DFT results

We ran r2SCAN+rVV10 on a C atom (in C2H6AlO3; bonded to 2 H, O and Al) of the adsorbed product of the step O-AlMe2* + O3 → O-AlMe(CH2-OOOH)* (earlier: AlMe3 monomer binds at O-H and loses Me as CH4) on α-cristobalite SiO₂(101) slab with single (Q3) silanols at a coverage of 4.9 nm⁻² (areal coverage of 0.61 per square nanometer) (remark: the product may have lower forms) and found that its C-H bond distance is 1.10 Å, its C-O bond distance is 1.46 Å, its C-Al bond distance is 2.00 Å and its vertical position with respect to the top non-H surface atom prior to adsorption is 2.3 Å.